Simulation summary

DFT (r2SCAN) predicts that SrPd3Ga4 (space group P4/mmm) has a ratio of absorption cross-section to particle volume for a small sphere suspended in water at wavelengths of 400 to 700 nm of 26 μm²/μm³ and a ratio of absorption cross-section to particle volume for a small sphere suspended in water at wavelengths of 700 to 1350 nm of 3.4 μm²/μm³.